Calculated properties

- rearranged OH-terminated amorphous Al2O3 after adsorption of 1.8 HF/nm², 1.11 nm² cell: r²SCAN+rVV10 (remark: a rebuilt layer, which a real surface needn't reach; from a provisional projection; one patch of a glass that a learned potential made) initial-state average ICOHP of the back bonds to O left unbroken, for surface Al that gains 1 added F neighbours -5.21 eV, mean ICOHP of the intact Al–O back bonds after modification, for surface Al bonded to 1 added F -5.20 eV
- hydroxyl-terminated MgO(111) slab with 13.1 bridging OH per nm², modified by substituting Br for 13.1 OH per nm², 0.92 nm² cell: r²SCAN+rVV10 (remark: a rebuilt layer, which a real surface needn't reach; from a provisional projection) initial-state average ICOHP of the back bonds to O left unbroken, for surface Mg that gains 3 added Br neighbours -1.35 eV, mean ICOHP of the intact Mg–O back bonds after modification, for surface Mg bonded to 3 added Br -1.47 eV
- α-quartz SiO2(0001) with 9.7 F per nm², after replacing 4.2 O per nm² by 2 F each, 1.44 nm² cell: r²SCAN+rVV10 (remark: from a provisional projection) initial-state average ICOHP of the back bonds to O left unbroken, for surface Si that gains 1 added F neighbours -9.15 eV, mean ICOHP of the intact Si–O back bonds after modification, for surface Si bonded to 1 added F -9.29 eV
- (001)-oriented anatase-phase TiO2 with HF adsorbed on its previously bare surface at an areal density of 0.8 nm⁻², 1.28 nm² cell: r²SCAN+rVV10 (remark: a rebuilt layer, which a real surface needn't reach; from a provisional projection; the starting surface has a lower form) initial-state average ICOHP of the back bonds to O left unbroken, for surface Ti that gains 1 added F neighbours -4.56 eV, mean ICOHP of the intact Ti–O back bonds after modification, for surface Ti bonded to 1 added F -5.38 eV
- initially bare surface of amorphous InGaZnO4 with sulfur replacing 7.7 oxygen atoms per square nanometer, 1.16 nm² cell: r²SCAN+rVV10 (remark: a rebuilt layer, which a real surface needn't reach; from a provisional projection; one patch of a glass that a learned potential made; the slab may be too thin) ICOHP before modification, averaged over the intact back bonds between O and lifted surface Ga bound to 2 added S -4.63 eV, ICOHP on the modified surface averaged over the intact backbonds to O neighbors of a raised surface Ga bearing 2 added S -6.50 eV
- initially bare monoclinic WO3 (001) surface after exchanging 5.5 O nm⁻² for 2 F apiece, 1.08 nm² cell: r²SCAN+rVV10 (remark: a rebuilt layer, which a real surface needn't reach; from a provisional projection) initial-state average ICOHP of the back bonds to O left unbroken, for surface W that gains 2 added F neighbours -7.03 eV, mean ICOHP of the intact W–O back bonds after modification, for surface W bonded to 2 added F -7.26 eV
- initially bare rutile SnO2(110), after replacing 2.3 O per nm² by S, 1.29 nm² cell: r²SCAN+rVV10 (remark: from a provisional projection; sensitive to the slab's thickness) initial-state average ICOHP of the back bonds to O left unbroken, for surface Sn that gains 1 added S neighbours -4.31 eV, mean ICOHP of the intact Sn–O back bonds after modification, for surface Sn bonded to 1 added S -4.30 eV